We ran r2SCAN with HSE06 band edges on the B interstitial (B_i) in β-N4Si3 (P63/m) (remark: a lower state may be missing; the guest may have taken a host atom's site; such peaks were too low in GaN) and found that its emission peak if radiative (hole capture at charge 0) is 2.44 eV.
When an As dopant on a Ti site (As_Ti) in rhombohedral BaO3Ti is calculated with r2SCAN with HSE06 band edges (remark: such peaks were too low in GaN; this method missed its lab check on levels), the emission peak if radiative (hole capture at charge -1) is 1.38 eV.
We ran r2SCAN with HSE06 band edges on interstitial Co in ZrO2 (Pca21) (remark: a lower state may be missing; such peaks were too low in GaN) and found that its emission peak if radiative (electron capture at charge +2) is 1.78 eV.
We ran r2SCAN with HSE06 band edges on an As dopant on a Ca site (As_Ca) in fluorite CaF2 (remark: such peaks were too low in GaN) and found that its emission peak if radiative (hole capture at charge 0) is 3.44 eV.